Simulation summary

HgGa4As4Se in R3m; SCAN (remark: doubtful: it includes the strain energy of another functional's geometry); ΔHf: -0.34 eV per atom
InGa4AlAs6 in Pmm2; PET-MAD-S 1.6 (machine-learned potential); ΔHf: -0.45 eV per atom
FeNi7 in P-6m2; HSE06 (remark: doubtful: it includes the strain energy of another functional's geometry); ΔHf: -0.06 eV per atom
WMo2Ge2Si4 in C2/m; MS-B86bl (remark: doubtful: it includes the strain energy of another functional's geometry); ΔHf: -0.31 eV per atom